Simulation summary

wurtzite ZnO with Li replacing Zn at the 180° domain wall on (10-10), the zigzag inversion boundary IDB*, charge -1, one defect per 101 Å² of wall; r2SCAN+rVV10; shortest bond of Li (at its best place at the wall) 1.94 Å; Bader charge of Li (at its best place at the wall) 0.89 e; shortest bond of Li (in its preferred domain) 1.96 Å; Bader charge of Li (in its preferred domain) 0.89 e